Simulation summary

compound & symmetry & case & method & remark & result \\
\hline
gas-phase ion-pair dissociation e⁻ + OsO2Cl → OsOCl⁺ + O⁻ + e⁻ & - & - & r2SCAN-D4//ωB97X-D3(BJ) & not checked against measurements; a ground state's spin is unsure & reaction threshold energy from thermochemistry at 0 K 14.03 eV \\
amorphous LaAlO3 & - & reaction La-O + NH3 → La-NH2 + H-O of one molecule with one La-O bond, at one 2.33 Å bond picked as typical, with the attacked La bonded to 7 O, and the leaving O to 1 Al and 2 La at angles of 98° and 131° to the bond, before the molecule comes & r2SCAN+rVV10 & a learned potential made the glass & Bader charge on La at the site of attack 2.15 e; QTAIM charge of the leaving O atom -1.52 e \\
gaseous WO2Cl2 & - & name: dichlorodioxotungsten & PBE0-D3(BJ)//ωB97X-D3(BJ) & not checked against measurements & vertical ionization potential 11.57 eV; adiabatic ionisation energy 11.31 eV; vertical electron affinity (VEA) 1.56 eV; adiabatic electron affinity 2.14 eV; E(neutral) − E(anion) at the anion's equilibrium geometry 2.86 eV \\
amorphous SiO2 with 4.1×10¹⁴ OH/cm² & - & reaction CCTBA → Co2(CO)5(C6H10)* + CO (CCTBA = dicobalt hexacarbonyl tert-butylacetylene), in-plane cell area 1.45 nm², pressure of the gas 10 Pa & transition-state theory on optB88-vdW//r2SCAN+rVV10 & r2SCAN+rVV10 missed its lab check on sticking probabilities; a lower path may exist; one patch of a glass that a learned potential made; the saddle may be that of another motion; the slab has a lower form & Arrhenius Ea of the reaction from the adsorbed state at 250 °C 1.68 eV; log10[k(250 °C)/s⁻¹] for the adsorbed precursor state reacting -1.0; base-10 logarithm of the reverse rate coefficient in s⁻¹ at 250 °C 9.6; log10 of the fraction of impinging molecules that react at 250 °C -8.6 \\
In2 Li1 Rh1 & Fm-3m & - & DFT-r2SCAN & not checked against measurements & total Fermi surface area, summed over both spins 32.3 Å⁻²; average carrier speed at the Fermi level 9.88 ×10⁵ m/s; density of states at the Fermi level 0.350 states/(eV atom) \\
amorphous HfO2 with 6.7×10¹⁴ OH/cm² & - & reaction O-H* + HfCp2Cl2 → O-Hf(C5H5)2Cl* + HCl (HfCp2Cl2 = dichlorobis(cyclopentadienyl)hafnium) at a full inhibitor layer of (dimethylamino)trimethylsilane (bound by SiMe3(NMe2) + H* → SiC3H9* + C2H7N; 2.5 per nm²), less one molecule per cell,, 1.19 nm² periodic slab model & HSE06-D3(BJ)//r2SCAN+rVV10 & not checked against measurements; one patch of a glass that a learned potential made & overall energy change of reaction from isolated reactants to isolated products -0.14 eV \\
hydroxylated anatase TiO2(001) (4.7 terminal OH per nm²) with adsorbed C2H6 & - & non-dissociative adsorption, θ = 0.78 nm⁻² & HSE06-D3//r2SCAN+rVV10 & not checked against measurements; the real surface's reconstruction is left out & adsorption energy, defined as E(adsorbate/surface) − E(surface) − E(free adsorbate) -0.31 eV \\
iridium & Fm-3m & - & PBEsol + non-self-consistent spin-orbit coupling on rescaled r2SCAN geometries & not checked against measurements & bulk ballistic conductance per unit area along [1-10] at 300 K 1.94 ×10¹⁵ S/m² \\
amorphous phase of In-Ga-Zn-O with 3:1:1 cation stoichiometry & - & O atom (bonded to 1 In, 1 Ga and 2 Zn; 3.15 Å from the defect) at interstitial H (charge -1; as H on metal; nearest metals In at 1.9 Å, In at 2.1 Å, In at 2.9 Å, In at 3.2 Å and In at 3.7 Å) & DFT-r2SCAN & such values missed their lab check; a learned potential made the glass; usually not the lowest form at this charge; includes a lasting rearrangement of the glass; the sign means little, as η is near 1 & ¹⁷O QCC (C_Q) -2.45 MHz; quadrupolar asymmetry 0.98 \\
reaction of H3O⁺(aq) with the SiCN model cluster Si(NH2)3-NHCH3 that hydrolyzes the Si–N bond & - & associative pathway, 3 additional explicit waters, etchant concentration 1 mol/L & ωB97M-V/C-PCM//B3LYP-D4 & this method missed its lab check; probably overstates the barrier, as another protonated group would leave first; ωB97M-V's Si-N barriers are far below those from measured etch rates & largest free energy barrier at 25 °C measured from the reactants or any preceding minimum 38.8 kJ/mol; log₁₀(k_TST/s⁻¹) per bond (25 °C, [etchant] = 1 M) 6.0 \\
gaseous MoBr2(CO) & - & name: dibromo(carbonyl)molybdenum & PBE0-D3(BJ)//ωB97X-D3(BJ) & the singlet is spin-contaminated, so the true gap may differ much & ΔE(quintet → singlet) excluding zero-point energy 0.36 eV \\
O vacancy–H complex near the amorphous Al2O3/bixbyite In2O3(001) interface & - & a-Al2O3 side of interface 1, d = 0.1 Å & DFT-HSE06 & one site in one model; a nearby site is lower; a lower state of another sort isn't counted; a lower structure may be missing; the passivant doesn't stay bonded at the defect; not checked against measurements & ΔE_pass (vs. molecular H2, EF at bixbyite In2O3 midgap, negative if exothermic) -1.69 eV \\